RuCo₂GeSi₂ (space group Amm2, orthorhombic), -1% [001] uniaxial strain; SevenNet-0 (machine-learned potential); volume 12.0 Å³/atom
SrSbAsO₆ (space group P312, trigonal); DFT-PBEsol; static permittivity 9.8
Zn4SnTe4Se (space group Cm); hybrid DFT (HSE06); volume 30.2 Å³/atom
Li₃PSe₄ (space group Pmn2₁, orthorhombic); r2SCAN+D3(BJ); hole mass (harmonic mean over directions) 1.163 m_e
In2GeS5 (space group P1); DFT (r2SCAN); volume 28.3 Å³/atom
PtIrNi (space group P3m1); vdW-DF-C09; net moment 0.24 μB/atom
MnFe₃PtNi₃ (space group Imm2, orthorhombic); vdW-DF2 (remark: doubtful: it includes the strain energy of another functional's geometry); energy of formation -0.03 eV/atom
YSc₂Si₄ (space group Immm, orthorhombic); DFT (LDA); density of states within about 0.2 eV of the Fermi level 0.330 states/eV per atom